When Fm-3m Ag(110) on Cmcm NaAlF4(010) is calculated with r²SCAN+rVV10 (remark: this method failed a lab check: work of separation), the ideal work of separation (W_sep) is 0.362 J m⁻².

When the rhombohedral rhodium trifluoride (011̄2)/monoclinic niobium pentoxide (100) interface is calculated with r²SCAN+rVV10, the ideal work of separation (W_sep) is 1.36 J m⁻², the shortest interatomic distance across the interface is 2.00 Å and the interfacial dipole is 1.44 eV.

When the bcc niobium (110)/hexagonal cadmium selenide (101̄0) interface is calculated with r²SCAN+rVV10 (remark: this method failed a lab check: work of separation), the ideal work of separation (W_sep) is 1.93 J m⁻².

We ran r²SCAN+rVV10 on the cubic hafnium nitride (100)/tetragonal copper zinc germanium sulfide (001) interface (remark: this method failed a lab check: work of separation) and found that its ideal work of separation (W_sep) is 1.68 J m⁻².

We ran r²SCAN+rVV10 on gold (111) deposited on sodium oxide (111) (remark: this method failed a lab check: a work of adhesion's change between two substrates) and found that its separation work is 0.660 J m⁻², its work of adhesion Wad (at most 2γ_metal) is 0.658 J m⁻² and its contact angle is 118 degrees.

We ran r²SCAN+rVV10 on the orthorhombic LiC (101)/monoclinic copper germanium sulfide (010) interface, fit 2 and found that its ideal work of separation (W_sep) is 0.715 J m⁻², its shortest interatomic distance across the interface is 1.97 Å and its interfacial dipole is -2.26 eV.

When the orthorhombic titanium monosilicide (001)/tetragonal iron platinum (100) interface is calculated with r²SCAN+rVV10, the ideal work of separation (W_sep) is 3.97 J m⁻², the shortest interatomic distance across the interface is 2.23 Å and the ΔΦ (TiSi relative to FePt) is -0.653 eV.

We ran r²SCAN+rVV10 on the orthorhombic BaPd (010)/CaFe2O4-type strontium yttrium oxide (001) interface (remark: this method failed a lab check: work of separation) and found that its ideal work of separation (W_sep) is 0.715 J m⁻².

We ran r²SCAN+rVV10 on P3121 Se(10-10) on Immm RbO(011) and found that its ideal work of separation (W_sep) is 0.292 J m⁻², its shortest interatomic distance across the interface is 3.19 Å and its interfacial dipole is 2.09 eV.

We ran r²SCAN+rVV10 on Fm-3m Au(111) on Fm-3m Pt(111) and found that its ideal work of separation (W_sep) is 2.95 J m⁻², its shortest interatomic distance across the interface is 2.66 Å and its ΔΦ (Au relative to Pt) is -0.562 eV.

We ran r²SCAN+rVV10 on the hexagonal lanthanum fluoride selenide (101̄0)/cubic sodium bromide (100) interface and found that its ideal work of separation (W_sep) is 0.516 J m⁻², its shortest interatomic distance across the interface is 2.10 Å and its interfacial dipole is 0.126 eV.

When the cubic cesium fluoride (100)/orthorhombic barium germanate (001) interface is calculated with r²SCAN+rVV10, the ideal work of separation (W_sep) is 0.386 J m⁻², the shortest interatomic distance across the interface is 2.62 Å and the interfacial dipole is -1.05 eV.

When the tetragonal zirconium silicon sulfide (001)/δ-Ni₂Si (100) interface is calculated with r²SCAN+rVV10, the ideal work of separation (W_sep) is 1.85 J m⁻², the shortest interatomic distance across the interface is 2.12 Å and the ΔΦ (ZrSiS relative to Ni₂Si) is 0.222 eV.

We ran r²SCAN+rVV10 on P-4m2 InGaAs2(112) [zincblende (110)] on P63/mmc MoSe2(0001) and found that its ideal work of separation (W_sep) is 0.266 J m⁻², its shortest interatomic distance across the interface is 3.43 Å and its interfacial dipole is -0.0311 eV.

We ran r²SCAN+rVV10 on the cubic xenon (110)/cubic NbRuSb (110) interface and found that its ideal work of separation (W_sep) is 0.373 J m⁻², its shortest interatomic distance across the interface is 3.12 Å and its interfacial dipole is -1.09 eV.

We ran r²SCAN+rVV10 on the cubic sodium chloride (100)/rhombohedral Sr₃P₂O₈ (0001) interface and found that its ideal work of separation (W_sep) is 0.437 J m⁻², its shortest interatomic distance across the interface is 2.21 Å and its interfacial dipole is 1.30 eV.

We ran r²SCAN+rVV10 on the hexagonal molybdenum monocarbide (101̄0)/cubic tantalum nitride (100) interface and found that its ideal work of separation (W_sep) is 4.49 J m⁻², its shortest interatomic distance across the interface is 1.98 Å and its ΔΦ (MoC relative to TaN) is 2.56 eV.

When the hexagonal zirconium (101̄0)/tetragonal tungsten trioxide (001) interface is calculated with r²SCAN+rVV10 (remark: this method failed a lab check: work of separation), the ideal work of separation (W_sep) is 3.44 J m⁻².

We ran r²SCAN+rVV10 on F-43m ZnTe(100) on Pnma CuSbS2(001) and found that its ideal work of separation (W_sep) is 0.469 J m⁻², its shortest interatomic distance across the interface is 2.34 Å and its interfacial dipole is 0.685 eV.

We ran r²SCAN+rVV10 on the bcc sodium (110)/hexagonal YGa₂ (0001) interface and found that its ideal work of separation (W_sep) is 1.45 J m⁻², its shortest interatomic distance across the interface is 2.89 Å and its ΔΦ (Na relative to YGa₂) is -1.46 eV.

We ran r²SCAN+rVV10 on the rhombohedral germanium telluride (112̄0)/tetragonal copper gallium diselenide (101) interface and found that its ideal work of separation (W_sep) is 0.557 J m⁻², its shortest interatomic distance across the interface is 2.37 Å and its interfacial dipole is -0.0190 eV.

We ran r²SCAN+rVV10 on the tetragonal zinc fluoride (101)/tetragonal iron(II) fluoride (101) interface and found that its ideal work of separation (W_sep) is 1.52 J m⁻², its shortest interatomic distance across the interface is 2.04 Å and its interfacial dipole is 0.157 eV.

We ran r²SCAN+rVV10 on the tetragonal copper dialuminide (101)/orthorhombic Ba₅Sb₄ (001) interface (remark: this method failed a lab check: work of separation) and found that its ideal work of separation (W_sep) is 1.08 J m⁻².

When the tetragonal barium triselenide (100)/cubic magnesium sulfide (100) interface, fit 2 is calculated with r²SCAN+rVV10, the ideal work of separation (W_sep) is 0.392 J m⁻², the shortest interatomic distance across the interface is 2.68 Å and the interfacial dipole is 0.236 eV.

We ran r²SCAN+rVV10 on the orthorhombic iron diphosphide (010)/cubic lead sulfide (111) interface and found that its ideal work of separation (W_sep) is 0.406 J m⁻², its shortest interatomic distance across the interface is 2.88 Å and its interfacial dipole is 1.19 eV.

We ran r²SCAN+rVV10 on the fcc platinum (111)/CsCl-type TbZn (111) interface and found that its ideal work of separation (W_sep) is 4.81 J m⁻², its shortest interatomic distance across the interface is 2.49 Å and its ΔΦ (Pt relative to TbZn) is 3.27 eV.

When the rock-salt magnesium oxide (100)/tetragonal CdZnTe₂ (100) [zincblende (110)] interface, fit 2 is calculated with r²SCAN+rVV10, the ideal work of separation (W_sep) is 0.252 J m⁻², the shortest interatomic distance across the interface is 3.34 Å and the interfacial dipole is -0.141 eV.

We ran r²SCAN+rVV10 on the cubic YIr₂ (111)/orthorhombic ruthenium diboride (100) interface and found that its ideal work of separation (W_sep) is 4.08 J m⁻², its shortest interatomic distance across the interface is 2.03 Å and its ΔΦ (YIr₂ relative to RuB₂) is -1.28 eV.

When the cubic ruthenium monosilicide (110)/cubic lithium bromide (110) interface is calculated with r²SCAN+rVV10, the ideal work of separation (W_sep) is 0.525 J m⁻², the shortest interatomic distance across the interface is 2.68 Å and the interfacial dipole is 1.05 eV.

When the hexagonal iron monostannide (0001)/fcc copper (111) interface is calculated with r²SCAN+rVV10, the ideal work of separation (W_sep) is 3.26 J m⁻², the shortest interatomic distance across the interface is 2.59 Å and the ΔΦ (FeSn relative to Cu) is -0.232 eV.

When the hexagonal nickel antimonide (101̄0)/cubic lanthanum aluminate (110) interface is calculated with r²SCAN+rVV10 (remark: this method failed a lab check: work of separation), the ideal work of separation (W_sep) is 0.676 J m⁻².

We ran r²SCAN+rVV10 on Fm-3m LaH2(110) on Fm-3m RbCl(110) (remark: this method failed a lab check: work of separation) and found that its ideal work of separation (W_sep) is 0.422 J m⁻².